r2SCAN gives La2Ag2O2SeS in P4mm an ion-clamped dielectric constant of 6.48, an ionic dielectric constant of 17.3, a refr. index of 2.54, a birefringence magnitude of 0.076, a normal-incidence reflectivity from ε_∞ of 0.190 and an electronic polarisability of 24.0 Å³ per formula unit.
r2SCAN predicts that InHf3F15 in R-3c (at 600 K) has a cubic force at classical thermal amplitudes (% of harmonic) of 23, a percent 4-phonon contribution to τ⁻¹ of heat-carrying phonons of 28 and a percentage contribution of tunneling to thermal conductivity of 50.
r2SCAN gives VCa2O4Cl in Pbcm, orthorhombic (for T = 300 K) a cubic force at classical thermal amplitudes (% of harmonic) of 15, a percent 4-phonon contribution to τ⁻¹ of heat-carrying phonons of 11 and a percentage contribution of tunneling to thermal conductivity of 26.
r²SCAN+rVV10 and r²SCAN gives TlTmS2 in R-3m a centre of the most intense infrared absorption band of 181 cm-1, an IR intensity of the most intense mode of 1220 km/mol, a sum of IR intensities of 1901 km/mol and a frequency of the highest polar LO mode of 296 cm-1.
r²SCAN+rVV10 and r²SCAN gives Ba2TiSe4 in P21/m an electron Fröhlich coupling constant of 3.64, an e⁻ polaron binding energy of 63 meV, an electron polaron mass of 4.2 m₀, a valence-band Fröhlich constant of 3.18, a polaron binding energy E_p (holes) of 56 meV and a ⟨ħω_LO⟩ of 16 meV.
r2SCAN predicts that Nb2BaN4 in Cc, monoclinic has a single-crystal elastic constant C11 of 80.2 GPa, a single-crystal elastic constant C12 of 35.7 GPa, a single-crystal elastic constant C13 of 54.2 GPa, a single-crystal elastic constant C22 of 40.3 GPa, a single-crystal elastic constant C23 of 17.8 GPa and a single-crystal elastic constant C33 of 56.8 GPa.
r²SCAN+rVV10 gives AuTlCl4 in C2/c, monoclinic a centroid of the Tl-projected phonon DOS of 38 cm-1, a centroid of the Au-projected phonon DOS of 115 cm-1 and a centroid of the Cl-projected phonon DOS of 181 cm-1.
r²SCAN+SOC predicts that n-type carriers in IrNbS4 in Pmn2_1, orthorhombic (remark: The undoped crystal's own electrons and holes change the coefficient by 10 μV/K or more up to 10¹⁸ per cm³ at 300 K, up to 10¹⁹ at 600 K and up to 10²⁰ at 900 K, and the second set's often at heavier doping and lower temperature too. Those values hang on the gap, and on giving electrons and holes the same relaxation time. r2SCAN usually makes a gap too narrow. HSE06 gives these bands a gap of 0.85 eV) has a thermoelectric power (TEP) at room temperature with doping of 1e+18 per cubic centimetre of -613 uV/K, a thermoelectric power (TEP) at room temperature with doping of 1e+19 per cubic centimetre of -428 uV/K, a thermoelectric power (TEP) at room temperature with doping of 1e+20 per cubic centimetre of -234 uV/K and a thermoelectric power (TEP) at room temperature with doping of 1e+21 per cubic centimetre of -62 uV/K.